EAM (force field) run on TaPdCu4 intermetallic [#216] finished: Hill-averaged shear modulus G_H = 58.30 GPa, Young's modulus (Voigt–Reuss–Hill average) = 154.2 GPa, elastic stiffness constant C11 = 205.0 GPa, elastic stiffness constant C12 = 114.6 GPa, elastic stiffness constant C44 = 69.15 GPa, Poisson's ratio (Hill) = 0.322
DFT (PBEsol) run on cesium lithium osmium oxide CsLiOsO4 [#82] finished: Hill-averaged shear modulus G_H = 6.54 GPa, Young's modulus (Voigt–Reuss–Hill average) = 17.23 GPa, elastic stiffness constant C11 = 30.47 GPa, elastic stiffness constant C12 = 2.83 GPa, elastic stiffness constant C13 = 11.38 GPa
DFT (PBEsol) run on Ge3TiO8 [#47] finished: Hill-averaged shear modulus G_H = 125.3 GPa, Young's modulus (Voigt–Reuss–Hill average) = 317.5 GPa, Poisson's ratio (Hill) = 0.267, longitudinal sound speed in the polycrystalline material = 8.369 km/s, transverse sound velocity v_t of the polycrystalline aggregate = 4.721 km/s
PET-OMAD-S (machine-learned potential) run on Y2ZrN3 [I4/mmm] finished: Hill-averaged shear modulus G_H = 140.7 GPa, Young's modulus (Voigt–Reuss–Hill average) = 341.6 GPa, elastic stiffness constant C11 = 373.1 GPa, elastic stiffness constant C12 = 132.2 GPa, elastic stiffness constant C13 = 89.95 GPa, elastic stiffness constant C33 = 420.5 GPa
PET-MAD-S 1.6 (machine-learned potential) run on sodium aluminum sulfide NaAlS2 [#164] finished: Hill-averaged shear modulus G_H = 38.36 GPa, Young's modulus (Voigt–Reuss–Hill average) = 95.41 GPa, elastic stiffness constant C11 = 143.0 GPa, elastic stiffness constant C12 = 46.69 GPa, elastic stiffness constant C13 = 17.91 GPa, elastic stiffness constant C33 = 116.0 GPa
PET-OMat-S (machine-learned potential) run on SrBaAsCl [#160] finished: Hill-averaged shear modulus G_H = 13.91 GPa, Young's modulus (Voigt–Reuss–Hill average) = 35.35 GPa, elastic stiffness constant C11 = 51.03 GPa, elastic stiffness constant C12 = 18.42 GPa, elastic stiffness constant C13 = 14.88 GPa, elastic stiffness constant C33 = 36.45 GPa
PET-OMat-S (machine-learned potential) run on TlMgAlCl6 [P312] finished: Hill-averaged shear modulus G_H = 8.79 GPa, Young's modulus (Voigt–Reuss–Hill average) = 23.00 GPa, elastic stiffness constant C11 = 43.78 GPa, elastic stiffness constant C12 = 18.30 GPa, elastic stiffness constant C13 = 12.37 GPa, elastic stiffness constant C33 = 21.22 GPa
SevenNet-0 (machine-learned potential) run on MoCu4Al3 intermetallic [#123] finished: Hill-averaged shear modulus G_H = 35.82 GPa, Young's modulus (Voigt–Reuss–Hill average) = 99.17 GPa, elastic stiffness constant C11 = 191.0 GPa, elastic stiffness constant C12 = 116.9 GPa, elastic stiffness constant C13 = 127.8 GPa, elastic stiffness constant C33 = 160.5 GPa